According to scalar-relativistic CCSD(T), the carbon–zinc neutral-atom pair in isolation (lowest state found, impact parameter b = 0, vs. Ecm) (remark: not checked against measurements) has a r_min(E = 1 eV) of 1.533 Å, a r_min(E = 3 eV) of 1.413 Å, a r_min(E = 10 eV) of 1.212 Å, a r_min(E = 30 eV) of 0.984 Å, a r_min(E = 100 eV) of 0.726 Å and a r_min(E = 300 eV) of 0.535 Å.

According to scalar-relativistic PBE0, the technetium–ruthenium neutral-atom pair in isolation (lowest state found, impact parameter b = 0, vs. Ecm) (remark: not checked against measurements) has a r_min(E = 1000 eV) of 0.683 Å and a r_min(E = 3000 eV) of 0.4842 Å.

According to scalar-relativistic LDA, the selenium–cesium neutral-atom pair in isolation (lowest state found, impact parameter b = 0, vs. Ecm) (remark: not checked against measurements) has a r_min(E = 1 eV) of 2.086 Å, a r_min(E = 3 eV) of 1.983 Å, a r_min(E = 10 eV) of 1.775 Å, a r_min(E = 30 eV) of 1.518 Å, a r_min(E = 100 eV) of 1.211 Å and a r_min(E = 300 eV) of 0.933 Å.

According to scalar-relativistic Hartree-Fock, the krypton–palladium neutral-atom pair in isolation (lowest state found, impact parameter b = 0, vs. Ecm) (remark: not checked against measurements) has a r_min(E = 1 eV) of 2.259 Å, a r_min(E = 3 eV) of 1.975 Å, a r_min(E = 10 eV) of 1.686 Å, a r_min(E = 30 eV) of 1.423 Å, a r_min(E = 100 eV) of 1.141 Å and a r_min(E = 300 eV) of 0.907 Å.

According to scalar-relativistic LDA, the gallium–niobium neutral-atom pair in isolation (lowest state found, impact parameter b = 0, vs. Ecm) (remark: not checked against measurements) has a r_min(E = 1 eV) of 1.865 Å, a r_min(E = 3 eV) of 1.759 Å, a r_min(E = 10 eV) of 1.571 Å, a r_min(E = 30 eV) of 1.343 Å, a r_min(E = 100 eV) of 1.072 Å and a r_min(E = 300 eV) of 0.831 Å.

According to scalar-relativistic Hartree-Fock, an isolated pair of neutral O and Sn atoms (lowest electronic state found, head-on collision, by centre-of-mass energy) (remark: not checked against measurements) has a r_min(E = 1 eV) of 1.519 Å, a r_min(E = 3 eV) of 1.459 Å, a r_min(E = 10 eV) of 1.332 Å, a r_min(E = 30 eV) of 1.162 Å, a r_min(E = 100 eV) of 0.912 Å and a r_min(E = 300 eV) of 0.681 Å.

According to scalar-relativistic Hartree-Fock, an isolated pair of neutral Zr and Au atoms (lowest electronic state found, head-on collision, by centre-of-mass energy) (remark: not checked against measurements) has a r_min(E = 1 eV) of 2.124 Å, a r_min(E = 3 eV) of 2.001 Å, a r_min(E = 10 eV) of 1.753 Å, a r_min(E = 30 eV) of 1.487 Å, a r_min(E = 100 eV) of 1.205 Å and a r_min(E = 300 eV) of 0.967 Å.

According to scalar-relativistic CCSD(T), the chlorine–lutetium neutral-atom pair in isolation (lowest state found, impact parameter b = 0, vs. Ecm) (remark: not checked against measurements) has a r_min(E = 1 eV) of 1.738 Å, a r_min(E = 3 eV) of 1.682 Å, a r_min(E = 10 eV) of 1.546 Å, a r_min(E = 30 eV) of 1.337 Å, a r_min(E = 300 eV) of 0.816 Å and a r_min(E = 1000 eV) of 0.581 Å.

According to scalar-relativistic MP2, an isolated pair of neutral Ba and Tl atoms (lowest electronic state found, head-on collision, by centre-of-mass energy) (remark: not checked against measurements; lacks spin-orbit coupling, which matters here) has a r_min(E = 1 eV) of 2.544 Å, a r_min(E = 3 eV) of 2.315 Å, a r_min(E = 10 eV) of 1.985 Å, a r_min(E = 30 eV) of 1.662 Å and a r_min(E = 100 eV) of 1.326 Å.

According to scalar-relativistic Hartree-Fock, the aluminum–cobalt neutral-atom pair in isolation (lowest state found, impact parameter b = 0, vs. Ecm) (remark: not checked against measurements) has a r_min(E = 3 eV) of 1.864 Å, a r_min(E = 10 eV) of 1.477 Å, a r_min(E = 30 eV) of 1.160 Å, a r_min(E = 100 eV) of 0.886 Å, a r_min(E = 300 eV) of 0.663 Å and a r_min(E = 1000 eV) of 0.443 Å.

According to scalar-relativistic LDA, the antimony–tantalum neutral-atom pair in isolation (lowest state found, impact parameter b = 0, vs. Ecm) (remark: not checked against measurements) has a r_min(E = 300 eV) of 0.985 Å, a r_min(E = 1000 eV) of 0.739 Å and a r_min(E = 3000 eV) of 0.545 Å.

According to scalar-relativistic ωB97M-V, an isolated pair of neutral Ar and V atoms (lowest electronic state found, head-on collision, by centre-of-mass energy) (remark: not checked against measurements) has a r_min(E = 1000 eV) of 0.476 Å and a r_min(E = 3000 eV) of 0.3141 Å.

At the scalar-relativistic LDA level, the zinc–indium neutral-atom pair in isolation (lowest state found, impact parameter b = 0, vs. Ecm) (remark: not checked against measurements) shows a r_min(E = 1000 eV) of 0.626 Å and a r_min(E = 3000 eV) of 0.4529 Å.

At the scalar-relativistic Hartree-Fock level, the chromium–rhodium neutral-atom pair in isolation (lowest state found, impact parameter b = 0, vs. Ecm) (remark: not checked against measurements) shows a r_min(E = 3 eV) of 1.934 Å, a r_min(E = 10 eV) of 1.568 Å, a r_min(E = 30 eV) of 1.279 Å, a r_min(E = 100 eV) of 1.021 Å, a r_min(E = 300 eV) of 0.804 Å and a r_min(E = 1000 eV) of 0.598 Å.

According to scalar-relativistic r²SCAN, an isolated pair of neutral Ca and Ba atoms (lowest electronic state found, head-on collision, by centre-of-mass energy) (remark: not checked against measurements) has a r_min(E = 3000 eV) of 0.4218 Å.

According to scalar-relativistic ωB97M-V, an isolated pair of neutral Cr and Pd atoms (lowest electronic state found, head-on collision, by centre-of-mass energy) (remark: not checked against measurements) has a r_min(E = 1 eV) of 1.844 Å, a r_min(E = 3 eV) of 1.717 Å, a r_min(E = 10 eV) of 1.517 Å, a r_min(E = 30 eV) of 1.283 Å, a r_min(E = 100 eV) of 1.030 Å and a r_min(E = 300 eV) of 0.809 Å.

At the scalar-relativistic CCSD(T) level, the selenium–hafnium neutral-atom pair in isolation (lowest state found, impact parameter b = 0, vs. Ecm) (remark: not checked against measurements; lacks spin-orbit coupling, which matters here) shows a r_min(E = 1 eV) of 1.791 Å, a r_min(E = 3 eV) of 1.738 Å, a r_min(E = 10 eV) of 1.614 Å, a r_min(E = 30 eV) of 1.422 Å and a r_min(E = 300 eV) of 0.905 Å.